| Compound | Space group | System | Functional | Remark | Effective mass of electrons [mₑ] |
|---|---|---|---|---|---|
| WMoS4 | P-6m2 | +1% biaxial strain in the (0001) plane | GFN1-xTB (tight binding) | doubtful: it relaxed to a cell whose proportions differ from the given one's by over 8% | 0.81 |
| I<sub>6</sub>ZnZr | R3, rhombohedral | - | PBE+D3(BJ) | - | 0.64 |
| Ba3ZrTi2O9 | Amm2 | - | r2SCAN | - | 0.77 |
| O<sub>5</sub>V<sub>2</sub> | Pbam, orthorhombic | at 10 GPa | PBEsol | doubtful | 0.84 |
| Si<sub>5</sub>Sn | P2<sub>1</sub>/m, monoclinic | +2% equibiaxial strain in (001), other strain components zero | r2SCAN | - | 0.34 |
| Cr<sub>2</sub>KNaSe<sub>4</sub> | C2/m, monoclinic | ferromagnetic configuration | WC | doubtful | 0.38 |
| AlS<sub>6</sub>Ti<sub>2</sub>Tl | Pmm2, orthorhombic | - | PBEsol | doubtful | 0.89 |
| BiGe<sub>2</sub>S<sub>5</sub>Sb | P3m1, trigonal | - | rev-vdW-DF2 | - | 0.23 |
| AlIn<sub>2</sub>N<sub>6</sub>Sc<sub>3</sub> | C2/m, monoclinic | (001)-plane biaxial strain: -1.6% | PBEsol | - | 0.50 |
| baddeleyite-type HfO<sub>2</sub> | - | (010)-plane biaxial strain: +1% | LDA | - | 1.54 |
| BiLi<sub>2</sub>NbO<sub>6</sub> | R3, rhombohedral | uniaxially strained by +1% along [0001] | GLLB-SC | - | 0.70 |
| YAlS3 | R-3c | - | PBEsol | - | 0.66 |
| FeGaO<sub>6</sub>Sb<sub>2</sub> | R3, rhombohedral | - | PBEsol | doubtful | 7.57 |
| HfO<sub>6</sub>SnZn<sub>2</sub> | R3, rhombohedral | at 16 GPa | PBEsol | - | 0.32 |
| YInTaNbO8 | P2 | - | PBEsol | - | 1.86 |
| BiHf<sub>2</sub>KO<sub>6</sub> | Amm2, orthorhombic | - | mBJ | doubtful | 1.35 |
| SrCaTiSnO6 | Pmmm | - | r2SCAN | doubtful | 1.84 |
| Cs2Pb2Br5I | Cmmm | - | LDA | - | 0.18 |
| LaScAlBiO6 | Pm | - | PBEsol | - | 1.00 |
| Ge<sub>6</sub>Si<sub>5</sub>Sn | Pm, monoclinic | uniaxially strained by -1.6% along [100] | r2SCAN | - | 0.27 |
| Sb<sub>2</sub>Se<sub>2</sub>Te | - | 2D sheet, +2.25% in-plane biaxial strain | r2SCAN | - | 0.13 |
| O<sub>7</sub>Sc<sub>3</sub>Ta | C222<sub>1</sub>, orthorhombic | - | PBE | - | 1.49 |
| AgKO | I4/mmm, tetragonal | shear strain of +4.5% between the [110] and [001] directions | r2SCAN | - | 0.62 |
| MgTe | P6<sub>3</sub>mc, hexagonal | - | LDA | - | 0.16 |